Computed values

1. F-43m InAs containing 5.6×10²⁰ cm⁻³ of Sn_In defects (3.12% of In sites), periodically repeated neutral impurity, at the pure host's r2SCAN+rVV10 lattice constants, SOC not included: LAK on r²SCAN geometries (remark: the same calculation in HSE06 missed its lab check) calculated change in the band gap (undoped host with as many electrons in jellium) -0.007 eV
2. 3C-SiC in F-43m, Cd-for-C substitution, q = +4, defect density 1×10²⁰ cm⁻³, without phonon-carrier scattering: PBEsol (partly with r²SCAN force constants) + T-matrix and Boltzmann transport (remark: the same calculation in r2SCAN missed its lab check on dopants that give free carriers; the defect's scattering is probably a little low; from a small supercell, whose images affect the defect strongly) mean phonon-defect scattering rate from the force-constant change alone (2 THz) 1.2 ns⁻¹, mean phonon-defect scattering rate from the force-constant change alone (3 THz) 410 ns⁻¹, mean phonon-defect scattering rate from the force-constant change alone (4 THz) 20 ns⁻¹, mean phonon-defect scattering rate from the force-constant change alone (6 THz) 42 ns⁻¹, mean phonon-defect scattering rate from the force-constant change alone (8 THz) 140 ns⁻¹, mean phonon-defect scattering rate from the force-constant change alone (12 THz) 150 ns⁻¹
3. Si nitride Si-N scission by H2SO4 (Si(OH)3-N(SiH3)2 cluster, aqueous phase), 3 more waters included explicitly, 1 mol dm⁻³ etchant with its components already associated, proceeds associatively: ωB97M-V/SMD//B3LYP-D4 (remark: this method missed its lab check) Gibbs energy of the reactant complex relative to the separated reactants (25 °C) 11.8 kJ/mol, Gibbs energy of the first transition state relative to the separated reactants (Si-O forms and H transfer, 25 °C) 41.8 kJ/mol, Gibbs energy of the intermediate relative to the separated reactants (adduct, 25 °C) 25.1 kJ/mol, Gibbs energy of the second transition state relative to the separated reactants (Si-N breaks, 25 °C) 32.8 kJ/mol, Gibbs energy of the product complex relative to the separated reactants (25 °C) 2.4 kJ/mol
4. cation-codoped polar orthorhombic HfO2 containing Gd (6.25% of cation sites) and Ta (6.25% of cation sites), unstressed, one Hf28Gd2Ta2O64 SQS, uniform polarization inversion, SA-type oxygen displacement across the cation planes, Pbcm structure on the path: DFT (LDA) (remark: not checked against measurements) switching barrier 156.0 meV per formula unit, energy of the reversed state relative to the start, with the dopants left in place 0.3 meV per formula unit, spontaneous polarization (half the charge switched along c) 67.2 μC/cm²